Computed values

According to revPBE, a silicon atom occupying an antimony lattice site (site 2 of 2) in orthorhombic In<sub>4</sub>NSb<sub>3</sub> [Amm2] (16.7% Si) has an average DOS within approximately ±0.4 eV of the Fermi level of 0.337 states/eV per atom.

At the PBE level, a palladium atom occupying a copper lattice site in cubic MgCu<sub>4</sub>Sn [F-43m] (1 in 16) shows an average DOS within approximately ±0.4 eV of the Fermi level of 0.253 states/eV per atom.

According to r2SCAN, Mg6HgSn [P4/mmm] has an average DOS within approximately ±0.4 eV of the Fermi level of 0.366 states/eV per atom.

According to LDA, rhombohedral ordered In<sub>3</sub>Te<sub>3.75</sub>Se<sub>0.25</sub> [R3m] has an average DOS within approximately ±0.4 eV of the Fermi level of 0.272 states/eV per atom.